First-principles data

With rev-vdW-DF2//r2SCAN+rVV10, we obtain for the reaction HfCl2* + F* + SiCl4(g) → HfCl3* + SiFCl3(g) at a top Hf atom (originally bonded to 6 F) on HfF₄(1̄11) (surface unit cell of 1.78 nm²) (remark: not checked against measurements; a state may be metastable) an energy of reaction for ligand uptake of 0.03 eV.
With rev-vdW-DF2//r2SCAN+rVV10, we obtain for the reaction Zr* + TMEDA(g) → Zr(TMEDA)* (TMEDA = tetramethylethylenediamine) at a top Zr atom (originally bonded to 6 F) on amorphous ZrF4 (1.39 nm² cell) (remark: not checked against measurements; one site of one small amorphous model) an energy of reaction for ligand uptake of -2.14 eV.
With RPBE//r2SCAN+rVV10, we obtain for the reaction Al(HCOO)* + F* + HCOOH(g) → Al(HCOO)2* + HF(g) at a top Al atom (originally bonded to 6 F) on sixfold-coordinated site on the α-AlF₃ (011̄2) surface (surface unit cell of 1.92 nm²) (remark: not checked against measurements; a state may be metastable) an energy of reaction for ligand uptake of 0.45 eV.